DFT results

hydronium bisulfate (P212121); r²SCAN+rVV10; hole mass (along c) 7.9 m_e; hole mass (along a) 14 m_e